When a C–Ge defect pair (C_i–Ge_Si) in diamond cubic Si (#227) (charge +1, Cs symmetry, local vibrational mode: the 2nd highest of 2) is calculated with DFT-r2SCAN, the vibrational frequency in the harmonic approximation is 861 1/cm, the vibrational wavenumber in the harmonic approximation using a cell with 64 sites and a single k point is 868 1/cm and the harmonic wavenumber ν̃ with the defect's carbon-12 atom replaced by carbon-13 is 834 1/cm.